Relaxed structures from a DFT study of interstitial N at the threading edge (a-type) dislocation in AlN (P63mc)

They can include metastable forms and reference structures, such as a clean host or a free molecule. Learned potentials proposed many of the starting structures, and made any amorphous part.

The defect in the perfect supercell (Al336N337, net moment 1 μB), relaxed in r2SCAN:
673
Lattice="17.088 -18.8346 0 20.1949 18.8346 0 0 0 9.9566" pbc="T T T"
N 34.477 -1.966 0.073
Al 35.943 -0.854 0.117
Al 17.158 15.043 0.116
N 17.104 -17.024 1.883
N 15.537 -14.348 1.885
N 18.648 -14.344 1.885
N 21.753 -14.348 1.886
N 10.873 -11.657 1.881
N 13.982 -11.658 1.882
N 17.089 -11.659 1.884
N 20.198 -11.658 1.884
N 23.304 -11.659 1.884
N 9.322 -8.968 1.883
N 12.429 -8.968 1.883
N 15.536 -8.969 1.883
N 18.642 -8.969 1.884
N 21.749 -8.969 1.883
N 24.855 -8.969 1.883
N 7.772 -6.278 1.885
N 10.878 -6.278 1.884
N 13.983 -6.278 1.883
N 17.088 -6.279 1.883
N 20.194 -6.279 1.883
N 23.3 -6.279 1.882
N 26.406 -6.279 1.882
N 29.513 -6.281 1.884
N 6.223 -3.588 1.886
N 9.327 -3.587 1.885
N 12.431 -3.587 1.884
N 15.535 -3.588 1.883
N 18.64 -3.588 1.883
N 21.745 -3.588 1.882
N 24.85 -3.588 1.88
N 27.956 -3.587 1.878
N 31.069 -3.592 1.873
N 1.591 -0.897 1.888
N 4.681 -0.895 1.887
N 7.778 -0.895 1.886
N 10.88 -0.896 1.885
N 13.983 -0.897 1.884
N 17.086 -0.897 1.883
N 20.189 -0.897 1.882
N 23.291 -0.897 1.881
N 26.39 -0.894 1.878
N 29.482 -0.888 1.87
N 32.558 -0.86 1.865
N 3.117 1.797 1.889
N 6.221 1.796 1.886
N 9.325 1.795 1.885
N 12.429 1.794 1.885
N 15.533 1.793 1.884
N 18.638 1.793 1.883
N 21.741 1.793 1.882
N 24.844 1.796 1.88
N 27.945 1.802 1.876
N 31.044 1.818 1.87
N 34.181 1.795 1.873
N 7.77 4.486 1.885
N 10.875 4.485 1.885
N 13.981 4.484 1.885
N 17.086 4.483 1.884
N 20.191 4.482 1.883
N 23.296 4.483 1.882
N 26.4 4.489 1.88
N 29.503 4.497 1.878
N 32.619 4.488 1.878
N 9.321 7.175 1.884
N 12.427 7.173 1.885
N 15.533 7.172 1.885
N 18.64 7.17 1.885
N 21.748 7.168 1.884
N 24.852 7.175 1.883
N 27.957 7.181 1.881
N 20.202 9.85 1.887
N 10.873 9.865 1.884
N 13.978 9.858 1.885
N 17.089 9.857 1.888
N 23.305 9.862 1.885
N 26.41 9.867 1.884
N 15.527 12.535 1.883
N 18.66 12.526 1.888
N 21.757 12.548 1.889
N 24.862 12.555 1.886
N 20.207 15.241 1.888
N 23.316 15.245 1.889
N 35.84 -0.849 1.99
N 17.102 15.129 1.99
Al 34.188 -1.8 2.253
Al 13.979 -15.243 2.468
Al 17.096 -15.236 2.477
Al 20.2 -15.244 2.476
Al 12.427 -12.553 2.47
Al 15.535 -12.554 2.473
Al 18.644 -12.552 2.474
Al 21.75 -12.555 2.474
Al 10.876 -9.864 2.472
Al 13.982 -9.865 2.472
Al 17.089 -9.865 2.473
Al 20.196 -9.865 2.473
Al 23.302 -9.865 2.473
Al 26.408 -9.866 2.473
Al 9.325 -7.175 2.473
Al 12.43 -7.175 2.473
Al 15.536 -7.176 2.473
Al 18.641 -7.176 2.473
Al 21.747 -7.175 2.472
Al 24.853 -7.175 2.472
Al 27.959 -7.176 2.473
Al 4.672 -4.487 2.477
Al 7.775 -4.485 2.475
Al 10.879 -4.485 2.474
Al 13.983 -4.485 2.473
Al 17.088 -4.485 2.473
Al 20.192 -4.486 2.472
Al 23.298 -4.485 2.471
Al 26.403 -4.485 2.469
Al 29.51 -4.484 2.468
Al 3.135 -1.796 2.481
Al 6.229 -1.794 2.477
Al 9.329 -1.794 2.475
Al 12.431 -1.794 2.474
Al 15.534 -1.795 2.473
Al 18.638 -1.795 2.472
Al 21.741 -1.795 2.471
Al 24.842 -1.794 2.47
Al 27.94 -1.793 2.468
Al 31.033 -1.796 2.456
Al 1.563 0.899 2.477
Al 4.67 0.899 2.477
Al 7.774 0.898 2.475
Al 10.877 0.897 2.474
Al 13.981 0.896 2.474
Al 17.086 0.896 2.473
Al 20.19 0.896 2.472
Al 23.294 0.897 2.47
Al 26.396 0.9 2.468
Al 29.499 0.906 2.462
Al 32.607 0.928 2.456
Al 35.747 0.935 2.502
Al 6.218 3.589 2.475
Al 9.323 3.588 2.474
Al 12.428 3.587 2.474
Al 15.533 3.586 2.474
Al 18.639 3.586 2.473
Al 21.744 3.586 2.472
Al 24.849 3.588 2.47
Al 27.953 3.594 2.468
Al 31.058 3.604 2.469
Al 7.768 6.279 2.474
Al 10.874 6.278 2.474
Al 13.98 6.277 2.474
Al 17.087 6.275 2.474
Al 20.194 6.274 2.474
Al 23.301 6.275 2.473
Al 26.406 6.281 2.471
Al 29.511 6.287 2.471
Al 12.425 8.965 2.474
Al 15.533 8.965 2.476
Al 18.643 8.962 2.476
Al 21.755 8.96 2.476
Al 24.858 8.968 2.474
Al 27.963 8.972 2.473
Al 13.975 11.649 2.477
Al 20.21 11.639 2.481
Al 17.09 11.652 2.476
Al 23.311 11.654 2.477
Al 26.415 11.659 2.475
Al 15.51 14.317 2.502
Al 18.684 14.307 2.516
Al 21.764 14.343 2.476
Al 20.255 17.027 2.517
N 31.034 -1.802 4.339
N 34.169 -1.789 4.303
N 32.612 0.931 4.339
N 13.979 -15.241 4.37
N 17.092 -15.243 4.378
N 20.198 -15.245 4.376
N 12.427 -12.552 4.37
N 15.535 -12.555 4.373
N 18.643 -12.554 4.374
N 21.75 -12.556 4.374
N 10.876 -9.863 4.371
N 13.982 -9.865 4.372
N 17.089 -9.866 4.373
N 20.195 -9.865 4.373
N 23.302 -9.866 4.373
N 26.408 -9.866 4.373
N 9.325 -7.174 4.373
N 12.43 -7.175 4.372
N 15.536 -7.176 4.372
N 18.641 -7.176 4.372
N 21.747 -7.176 4.372
N 24.853 -7.176 4.372
N 27.96 -7.176 4.373
N 4.671 -4.487 4.376
N 7.774 -4.485 4.374
N 10.879 -4.485 4.373
N 13.983 -4.485 4.373
N 17.087 -4.486 4.372
N 20.192 -4.486 4.372
N 23.297 -4.486 4.371
N 26.402 -4.485 4.369
N 29.508 -4.485 4.37
N 3.124 -1.796 4.38
N 6.225 -1.795 4.376
N 9.327 -1.794 4.374
N 12.43 -1.794 4.373
N 15.534 -1.795 4.373
N 18.638 -1.795 4.372
N 21.741 -1.795 4.371
N 24.844 -1.795 4.369
N 27.944 -1.794 4.366
N 1.557 0.898 4.378
N 4.667 0.898 4.377
N 7.772 0.898 4.375
N 10.877 0.897 4.374
N 13.981 0.896 4.373
N 17.086 0.896 4.373
N 20.19 0.896 4.372
N 23.294 0.897 4.37
N 26.398 0.899 4.367
N 29.504 0.903 4.36
N 35.732 0.925 4.387
N 6.217 3.589 4.375
N 9.322 3.588 4.374
N 12.428 3.587 4.374
N 15.533 3.587 4.373
N 18.639 3.586 4.373
N 21.744 3.587 4.372
N 24.85 3.588 4.37
N 27.955 3.593 4.367
N 31.06 3.602 4.366
N 7.768 6.279 4.374
N 10.874 6.278 4.374
N 13.98 6.277 4.374
N 17.087 6.277 4.374
N 20.194 6.276 4.373
N 23.302 6.276 4.372
N 26.407 6.281 4.37
N 29.512 6.286 4.369
N 12.426 8.967 4.374
N 15.534 8.967 4.375
N 18.642 8.965 4.376
N 21.753 8.963 4.375
N 24.858 8.968 4.373
N 27.963 8.972 4.372
N 20.205 11.648 4.379
N 13.978 11.655 4.377
N 17.088 11.657 4.378
N 23.31 11.655 4.376
N 26.414 11.659 4.374
N 15.511 14.335 4.386
N 18.674 14.329 4.396
N 21.764 14.343 4.377
N 20.231 17.024 4.397
Al 29.497 -0.892 4.948
Al 32.595 -0.881 4.852
Al 35.738 -0.897 4.884
Al 31.055 1.806 4.948
Al 17.092 15.241 4.883
Al 17.094 -17.035 4.976
Al 15.534 -14.349 4.961
Al 18.645 -14.347 4.965
Al 21.752 -14.349 4.964
Al 10.873 -11.657 4.96
Al 13.981 -11.658 4.96
Al 17.089 -11.659 4.962
Al 20.197 -11.658 4.963
Al 23.303 -11.659 4.963
Al 9.323 -8.968 4.961
Al 12.429 -8.968 4.961
Al 15.536 -8.969 4.962
Al 18.642 -8.969 4.962
Al 21.748 -8.969 4.962
Al 24.855 -8.969 4.962
Al 7.772 -6.278 4.963
Al 10.878 -6.278 4.962
Al 13.983 -6.279 4.962
Al 17.088 -6.279 4.962
Al 20.194 -6.279 4.961
Al 23.3 -6.279 4.961
Al 26.406 -6.278 4.96
Al 29.513 -6.278 4.961
Al 6.223 -3.588 4.965
Al 9.327 -3.587 4.963
Al 12.431 -3.588 4.963
Al 15.535 -3.588 4.962
Al 18.64 -3.589 4.961
Al 21.745 -3.588 4.96
Al 24.85 -3.588 4.959
Al 27.955 -3.587 4.957
Al 31.059 -3.585 4.962
Al 1.574 -0.895 4.975
Al 4.674 -0.896 4.967
Al 7.776 -0.896 4.965
Al 10.879 -0.896 4.963
Al 13.982 -0.897 4.963
Al 17.086 -0.898 4.962
Al 20.19 -0.898 4.961
Al 23.293 -0.897 4.959
Al 26.394 -0.895 4.956
Al 3.113 1.795 4.965
Al 6.219 1.795 4.965
Al 9.324 1.795 4.964
Al 12.429 1.794 4.963
Al 15.534 1.793 4.963
Al 18.638 1.793 4.962
Al 21.742 1.793 4.961
Al 24.847 1.795 4.958
Al 27.951 1.799 4.954
Al 34.169 1.8 4.962
Al 7.77 4.486 4.964
Al 10.875 4.485 4.963
Al 13.981 4.484 4.963
Al 17.086 4.483 4.963
Al 20.192 4.483 4.962
Al 23.298 4.483 4.961
Al 26.402 4.487 4.959
Al 29.507 4.493 4.957
Al 32.619 4.489 4.957
Al 9.321 7.176 4.963
Al 12.427 7.174 4.964
Al 15.534 7.173 4.964
Al 18.641 7.172 4.964
Al 21.749 7.17 4.963
Al 24.854 7.175 4.962
Al 27.959 7.179 4.96
Al 10.873 9.866 4.963
Al 13.979 9.862 4.965
Al 17.088 9.862 4.965
Al 20.2 9.856 4.966
Al 23.305 9.862 4.964
Al 26.411 9.867 4.963
Al 15.532 12.549 4.976
Al 18.65 12.539 4.975
Al 21.757 12.55 4.967
Al 24.862 12.555 4.965
Al 20.215 15.236 4.984
Al 23.314 15.244 4.967
N 32.548 -0.854 6.728
N 29.486 -0.887 6.845
N 35.745 -0.9 6.806
N 31.046 1.813 6.846
N 17.098 15.236 6.805
N 17.09 -17.044 6.876
N 15.533 -14.352 6.861
N 18.643 -14.35 6.865
N 21.751 -14.349 6.864
N 10.873 -11.657 6.859
N 13.982 -11.659 6.86
N 17.089 -11.66 6.862
N 20.196 -11.659 6.863
N 23.303 -11.659 6.863
N 9.322 -8.968 6.861
N 12.429 -8.968 6.861
N 15.536 -8.969 6.861
N 18.642 -8.97 6.862
N 21.748 -8.969 6.862
N 24.855 -8.969 6.862
N 7.772 -6.278 6.863
N 10.878 -6.278 6.862
N 13.983 -6.278 6.862
N 17.088 -6.279 6.861
N 20.194 -6.279 6.861
N 23.3 -6.279 6.861
N 26.407 -6.279 6.86
N 29.515 -6.276 6.861
N 6.222 -3.587 6.864
N 9.326 -3.587 6.863
N 12.431 -3.587 6.862
N 15.535 -3.588 6.862
N 18.64 -3.588 6.861
N 21.745 -3.589 6.86
N 24.85 -3.588 6.859
N 27.958 -3.587 6.858
N 31.07 -3.581 6.865
N 1.571 -0.894 6.869
N 4.673 -0.895 6.865
N 7.776 -0.895 6.864
N 10.879 -0.896 6.863
N 13.982 -0.897 6.862
N 17.086 -0.897 6.861
N 20.189 -0.897 6.86
N 23.291 -0.896 6.858
N 26.391 -0.893 6.854
N 3.113 1.796 6.866
N 6.22 1.796 6.864
N 9.325 1.795 6.863
N 12.429 1.794 6.863
N 15.533 1.794 6.862
N 18.638 1.793 6.861
N 21.741 1.794 6.86
N 24.844 1.796 6.857
N 27.945 1.802 6.853
N 34.171 1.789 6.865
N 7.77 4.486 6.863
N 10.875 4.485 6.863
N 13.981 4.484 6.863
N 17.086 4.483 6.863
N 20.191 4.483 6.862
N 23.296 4.484 6.86
N 26.4 4.489 6.858
N 29.503 4.496 6.855
N 32.621 4.487 6.858
N 9.322 7.176 6.863
N 12.428 7.175 6.863
N 15.533 7.174 6.864
N 18.64 7.172 6.864
N 21.747 7.171 6.862
N 24.852 7.176 6.861
N 27.957 7.181 6.859
N 10.874 9.867 6.862
N 13.981 9.865 6.865
N 17.088 9.861 6.865
N 20.198 9.856 6.864
N 23.304 9.863 6.864
N 26.409 9.867 6.862
N 18.647 12.542 6.869
N 15.537 12.558 6.876
N 21.755 12.552 6.867
N 24.861 12.555 6.864
N 20.207 15.241 6.879
N 23.311 15.245 6.867
Al 34.128 -1.766 7.161
Al 13.978 -15.249 7.45
Al 12.427 -12.554 7.448
Al 10.876 -9.864 7.45
Al 23.298 -4.486 7.449
Al 26.404 -4.485 7.448
Al 29.514 -4.481 7.45
Al 21.741 -1.795 7.449
Al 24.843 -1.794 7.447
Al 27.942 -1.791 7.441
Al 31.048 -1.775 7.419
Al 23.293 0.897 7.448
Al 26.396 0.9 7.445
Al 29.498 0.906 7.436
Al 32.597 0.905 7.42
Al 35.725 0.876 7.445
Al 21.744 3.587 7.45
Al 24.849 3.589 7.448
Al 27.953 3.595 7.445
Al 31.058 3.602 7.441
Al 26.406 6.282 7.449
Al 29.511 6.287 7.447
Al 18.644 14.344 7.439
Al 15.55 14.365 7.445
Al 20.203 17.043 7.44
Al 17.088 -15.247 7.452
Al 20.198 -15.245 7.454
Al 15.534 -12.557 7.45
Al 18.642 -12.556 7.452
Al 21.75 -12.555 7.452
Al 13.982 -9.866 7.45
Al 17.089 -9.866 7.451
Al 20.195 -9.866 7.451
Al 23.302 -9.865 7.451
Al 26.409 -9.865 7.452
Al 9.325 -7.175 7.452
Al 12.43 -7.175 7.451
Al 15.536 -7.176 7.451
Al 18.641 -7.176 7.451
Al 21.747 -7.176 7.451
Al 24.854 -7.175 7.45
Al 27.961 -7.174 7.45
Al 4.67 -4.486 7.455
Al 7.774 -4.485 7.453
Al 10.879 -4.485 7.452
Al 13.983 -4.485 7.451
Al 17.088 -4.486 7.451
Al 20.192 -4.486 7.45
Al 3.123 -1.796 7.454
Al 6.225 -1.794 7.454
Al 9.328 -1.794 7.453
Al 12.431 -1.794 7.452
Al 15.534 -1.795 7.451
Al 18.638 -1.795 7.451
Al 1.561 0.898 7.458
Al 4.667 0.898 7.454
Al 7.773 0.898 7.453
Al 10.877 0.897 7.452
Al 13.981 0.897 7.452
Al 17.086 0.896 7.451
Al 20.19 0.896 7.45
Al 6.217 3.589 7.453
Al 9.323 3.588 7.453
Al 12.428 3.588 7.452
Al 15.533 3.587 7.452
Al 18.638 3.586 7.451
Al 7.768 6.279 7.452
Al 10.874 6.279 7.452
Al 13.98 6.277 7.452
Al 17.087 6.276 7.452
Al 20.194 6.275 7.452
Al 23.301 6.276 7.451
Al 12.427 8.969 7.452
Al 15.534 8.967 7.453
Al 18.643 8.964 7.454
Al 21.752 8.963 7.453
Al 24.857 8.968 7.452
Al 27.963 8.972 7.45
Al 20.204 11.649 7.453
Al 13.98 11.661 7.452
Al 17.091 11.654 7.458
Al 23.309 11.656 7.454
Al 26.414 11.66 7.453
Al 21.76 14.345 7.462
N 33.74 -1.543 8.947
N 13.983 -15.246 9.349
N 12.428 -12.551 9.348
N 10.876 -9.863 9.349
N 13.983 -9.864 9.35
N 24.853 -7.176 9.35
N 20.192 -4.486 9.35
N 23.297 -4.486 9.349
N 26.402 -4.487 9.348
N 29.515 -4.486 9.349
N 21.739 -1.796 9.349
N 24.835 -1.796 9.346
N 27.917 -1.796 9.339
N 30.969 -1.786 9.331
N 20.189 0.896 9.35
N 23.292 0.896 9.348
N 26.392 0.9 9.345
N 29.489 0.912 9.34
N 32.566 0.979 9.331
N 21.744 3.586 9.35
N 24.849 3.589 9.348
N 27.951 3.598 9.345
N 31.049 3.626 9.339
N 26.406 6.283 9.349
N 29.509 6.294 9.347
N 27.963 8.974 9.35
N 18.685 14.283 9.341
N 20.277 17.038 9.342
N 17.09 -15.242 9.351
N 20.199 -15.244 9.354
N 15.535 -12.555 9.351
N 18.643 -12.554 9.352
N 21.75 -12.555 9.352
N 17.089 -9.866 9.351
N 20.195 -9.865 9.351
N 23.302 -9.866 9.351
N 26.408 -9.866 9.351
N 9.325 -7.174 9.351
N 12.431 -7.175 9.351
N 15.536 -7.176 9.351
N 18.641 -7.176 9.351
N 21.747 -7.176 9.35
N 27.96 -7.175 9.351
N 4.674 -4.488 9.354
N 7.776 -4.486 9.352
N 10.879 -4.485 9.351
N 13.983 -4.485 9.351
N 17.087 -4.486 9.351
N 3.147 -1.8 9.352
N 6.232 -1.795 9.353
N 9.329 -1.794 9.352
N 12.431 -1.794 9.351
N 15.534 -1.795 9.351
N 18.637 -1.796 9.35
N 1.566 0.9 9.36
N 4.67 0.898 9.355
N 7.773 0.898 9.353
N 10.877 0.897 9.352
N 13.981 0.896 9.351
N 17.085 0.896 9.351
N 35.738 0.872 9.36
N 6.217 3.589 9.353
N 9.323 3.588 9.352
N 12.428 3.587 9.352
N 15.533 3.587 9.352
N 18.638 3.586 9.351
N 7.768 6.279 9.352
N 10.874 6.278 9.352
N 13.98 6.277 9.352
N 17.086 6.276 9.352
N 20.194 6.275 9.352
N 23.302 6.275 9.35
N 12.426 8.968 9.352
N 15.533 8.965 9.354
N 18.643 8.963 9.354
N 21.757 8.957 9.352
N 24.859 8.968 9.351
N 17.091 11.649 9.359
N 20.221 11.631 9.352
N 13.976 11.657 9.351
N 23.313 11.654 9.354
N 26.416 11.659 9.352
N 21.767 14.341 9.36
N 15.56 14.357 9.36
Al 17.1 -17.028 9.941
Al 15.534 -14.348 9.941
Al 18.645 -14.346 9.942
Al 21.752 -14.348 9.943
Al 10.873 -11.656 9.937
Al 13.982 -11.658 9.939
Al 17.089 -11.659 9.94
Al 20.197 -11.658 9.941
Al 23.303 -11.659 9.941
Al 9.323 -8.967 9.939
Al 12.43 -8.968 9.939
Al 15.536 -8.969 9.94
Al 18.642 -8.969 9.94
Al 21.748 -8.969 9.94
Al 24.855 -8.969 9.94
Al 7.773 -6.278 9.941
Al 10.878 -6.278 9.94
Al 13.983 -6.278 9.94
Al 17.088 -6.279 9.94
Al 20.194 -6.279 9.94
Al 23.3 -6.279 9.939
Al 26.406 -6.279 9.939
Al 29.512 -6.278 9.941
Al 6.225 -3.588 9.943
Al 9.328 -3.587 9.942
Al 12.431 -3.588 9.941
Al 15.535 -3.588 9.94
Al 18.64 -3.589 9.94
Al 21.744 -3.589 9.939
Al 24.849 -3.589 9.937
Al 27.955 -3.588 9.934
Al 31.068 -3.578 9.931
Al 1.616 -0.897 9.943
Al 4.687 -0.896 9.945
Al 7.78 -0.896 9.943
Al 10.88 -0.896 9.942
Al 13.983 -0.897 9.941
Al 17.086 -0.898 9.94
Al 20.188 -0.898 9.939
Al 23.288 -0.897 9.938
Al 26.379 -0.894 9.935
Al 29.443 -0.885 9.93
Al 32.408 -0.773 9.944
Al 3.119 1.799 9.946
Al 6.222 1.796 9.943
Al 9.325 1.795 9.942
Al 12.429 1.794 9.941
Al 15.533 1.793 9.941
Al 18.637 1.793 9.94
Al 21.741 1.793 9.939
Al 24.842 1.796 9.937
Al 27.939 1.806 9.933
Al 31.022 1.849 9.93
Al 34.168 1.789 9.931
Al 7.77 4.486 9.942
Al 10.875 4.485 9.942
Al 13.98 4.484 9.942
Al 17.086 4.483 9.941
Al 20.191 4.482 9.941
Al 23.297 4.483 9.939
Al 26.399 4.49 9.937
Al 29.499 4.506 9.936
Al 32.62 4.489 9.934
Al 9.321 7.176 9.941
Al 12.427 7.174 9.941
Al 15.533 7.172 9.942
Al 18.641 7.169 9.942
Al 21.75 7.167 9.941
Al 24.853 7.175 9.94
Al 27.957 7.183 9.938
Al 20.206 9.845 9.944
Al 10.873 9.866 9.941
Al 13.979 9.862 9.942
Al 17.088 9.855 9.946
Al 23.306 9.861 9.942
Al 26.411 9.867 9.941
Al 15.528 12.541 9.941
Al 18.672 12.505 9.943
Al 21.761 12.547 9.945
Al 24.864 12.554 9.943
Al 20.209 15.24 9.94
Al 23.319 15.242 9.945
